DFT results

Q: What does HSE03 give for Tl2AlInSe4 (space group I-42m)?
A: The calculated VBM–CBM gap is 0.88 eV.